At the PBEsol level, the band of the N-C stretch of CH2 bonded to C and N (mixed with the N-C stretch of CH3 bonded to N; one mode per cell) at the reacting site after the step (O)2Hf(NEtMe)2* + H2O → (O)2Hf(NEtMe)(OH)* + HNEtMe (earlier: Hf(NEtMe)4 binds at O-H and loses NEtMe as HNEtMe, then the grafted group loses NEtMe as HNEtMe to another O-H) on amorphous SiO2 slab bearing 4.1 OH per square nanometer of surface (1.5 nm² surface cell) (remark: not checked against measurements; one small patch, and a learned potential made the glass; the product may have lower forms; rough, from few k-points) shows an infrared intensity (per cell, summed over both in-plane directions) of 72 km/mol.